{"formula": "Sc3InGaN5", "sg": "Imm2", "case": "(001) biaxial strain, ε = -1.5%", "xc": "DFT-PBEsol", "direction-averaged hole mass mh (harmonic mean) [m_e]": 0.461, "total energy per atom referenced to zero strain [meV per atom]": 7.410, "mean in-plane normal stress in the tension-positive convention [GPa]": -6.983}
{"formula": "LiBa2O6Br", "sg": "Fm-3m", "xc": "MACE-MPA-0 (machine-learned potential)", "lowest q = 0 optical phonon frequency ν_opt (minus sign if imaginary) [cm^-1]": 125.0}
{"formula": "NbRuCo2", "sg": "I4/mmm", "xc": "SevenNet-0 (machine-learned potential)", "remark": "doubtful: it relaxed to a cell whose proportions differ from the given one's by over 8%", "compression modulus [GPa]": 221}
{"formula": "BaSnZrTiO6", "sg": "P4mm", "xc": "DFT-r2SCAN", "calculated band gap [eV]": 1.48}
{"formula": "Cs2SrF4", "sg": "I4/mmm", "xc": "DFT-PBEsol", "electron effective mass [m_e]": 0.46}
{"formula": "CrAl", "sg": "Fd-3m", "case": "(110) biaxial strain, ε = -1.5%", "xc": "DFT (LDA)", "calculated smallest valence-to-conduction band gap at the same k-point [eV]": 0.570}
{"formula": "Sc3Nb3Rh4In6", "sg": "Amm2", "xc": "GAM", "E_form [eV per atom]": -0.31}
{"formula": "Ba2SrRuO6", "sg": "Fm-3m", "xc": "optB88-vdW", "atomic volume [Å³/atom]": 15.9}
{"formula": "Rh3IrAl4", "sg": "P4/mmm", "case": "+2% biaxial strain in the (110) plane", "xc": "LAK", "atomic volume [Å³/atom]": 13.9}
{"formula": "InGaPAs", "sg": "Pmm2", "case": "-0.8% biaxial strain in the (001) plane", "xc": "DFT-HSE06", "calculated smallest valence-to-conduction band gap at the same k-point [eV]": 1.162, "total energy per atom referenced to zero strain [meV per atom]": 1.104, "mean in-plane normal stress in the tension-positive convention [GPa]": -0.963}
{"formula": "Sc2MnCuSi4", "sg": "Amm2", "case": "(001) biaxial strain, ε = -1.2%", "xc": "DFT-PBEsol", "atomic volume [Å³/atom]": 13.9}
{"formula": "In4P", "sg": "P-3m1", "xc": "DFT-PBEsol", "DOS within ~0.2 eV of EF [states/eV per atom]": 0.284}
{"formula": "W3Pt", "sg": "Pm-3n", "case": "fixed Nb3Pt cell", "xc": "DFT-PBEsol", "compression modulus [GPa]": 219}
{"formula": "SrAgZn", "sg": "P-62m", "xc": "DFT-r2SCAN", "E_form [eV per atom]": -0.19}
{"formula": "Pb3S2Te", "sg": "C2/c", "xc": "PET-OMat-S (machine-learned potential)", "compression modulus [GPa]": 44}
{"formula": "FrRb2TaTe4", "sg": "I-42m", "xc": "SOGGA11", "direction-averaged hole mass mh (harmonic mean) [m_e]": 1.967}
{"formula": "Sb3Te4", "sg": "P63/m", "xc": "DFT-PBEsol", "E_form [eV per atom]": 0.05}
{"formula": "V4Mo3Cu", "sg": "P4/mmm", "xc": "DFT-PBEsol", "DOS within ~0.2 eV of EF [states/eV per atom]": 1.012}
{"formula": "AgGa2PSe2", "sg": "I-4m2", "xc": "DFT-PBEsol", "remark": "doubtful: the gap is so narrow that the bands may be inverted", "electron effective mass [m_e]": 0.04}
{"formula": "CsGeTaS5", "sg": "P-1", "case": "at 3 GPa", "measured": "CsGeTaS5 (triclinic) at ambient pressure: band gap = 1.99 eV", "xc": "WC", "calculated band gap [eV]": 0.71}
{"formula": "RuRhCo6", "sg": "Pmm2", "xc": "DFT-PBEsol", "atomic volume [Å³/atom]": 11.2}
{"formula": "TaAu5", "sg": "P-62m", "xc": "BEEF-vdW", "E_form [eV per atom]": 0.03}
{"formula": "SbOCl (antimony oxychloride)", "sg": "P4/nmm", "xc": "DFT-HSE06", "calculated smallest valence-to-conduction band gap at the same k-point [eV]": 3.720}
{"formula": "MgCa", "sg": "Pm-3m", "xc": "DFT-HSE06", "calculated band gap [eV]": 0.00}
{"formula": "Zn5HgSe3Te3", "sg": "P3m1", "xc": "DFT (LDA)", "atomic volume [Å³/atom]": 25.3}
{"formula": "Mg2Cd3SeTe4", "sg": "Cm", "xc": "PET-MAD-S 1.6 (machine-learned potential)", "E_form [eV per atom]": -0.83}
{"formula": "Sc2InTe", "sg": "P6_3/mmc", "xc": "DFT-PBEsol", "remark": "without LO-TO splitting", "maximum zone-center phonon frequency (no LO-TO splitting) [cm^-1]": 243}
{"formula": "Mg2AgAuO4", "sg": "Cmmm", "xc": "DFT-r2SCAN", "length of lattice vector a [Å]": 5.613, "unit-cell parameter b [Å]": 11.23, "c-axis lattice parameter [Å]": 2.998, "calculated density [g/cm^3]": 7.335, "average distance from each atom to its closest neighbor [Å]": 2.039}
{"formula": "Li2CdGeSe3Te", "sg": "Cm", "xc": "DFT-HSE06", "calculated smallest valence-to-conduction band gap at the same k-point [eV]": 1.968}
{"formula": "LaYH2I4", "sg": "C2/m", "xc": "PET-OMat-S+D3(BJ) (machine-learned potential)", "atomic volume [Å³/atom]": 27.2}
{"formula": "Ti4NbW3Cu4", "sg": "Fmm2", "xc": "MACE-MPA-0 (machine-learned potential)", "atomic volume [Å³/atom]": 15.1}
{"formula": "In2Al3P5", "sg": "R3m", "case": "(10-10) biaxial strain, ε = +1.5%", "xc": "DFT-r2SCAN", "calculated smallest valence-to-conduction band gap at the same k-point [eV]": 1.794}